Calculated properties

| compound | symmetry | theory | result |
|---|---|---|---|
| monoclinic KCu3F8 | #12 | r²SCAN | hole mass (along b) 4.2 m_e; hole mass (at 21° from [10−1]) 10 m_e; hole mass (at 11° from [101]) 29 m_e |
| monoclinic Al2O3 | #15 | r²SCAN | hole mass (along a) 1.7 m_e; hole mass (along b) 1.7 m_e |
| Hg2ZrS2 | P-3m1 | r2SCAN+rVV10 | hole mass (in the ab plane) 0.47 m_e; hole mass (along c) 0.85 m_e |
| orthorhombic Sn4OF6 | #19 | r²SCAN | hole mass (along a) 0.99 m_e; hole mass (along b) 2.9 m_e; hole mass (along c) 5.0 m_e |
| rhombohedral ScSiSe3 | #148 | r2SCAN+rVV10 | hole mass (in the ab plane) 2.5 m_e; hole mass (along c) 1.6 m_e |
| SrAlRuO6 | P312 | r²SCAN | hole mass (in the ab plane) 1.7 m_e; hole mass (along c) 17 m_e |
| monoclinic C14H8O3 | #15 | r2SCAN+rVV10 | hole mass (at 23° from [101]) 5.6 m_e; hole mass (at 15° from [10−1]) 6.3 m_e; hole mass (along b) 11 m_e |
| triclinic BaAg2ZnF8 | #2 | r²SCAN | hole mass (at 3° from [1−10]) 3.3 m_e; hole mass (at 11° from [110]) 11 m_e; hole mass (at 3° from the normal to the ab plane) 40 m_e |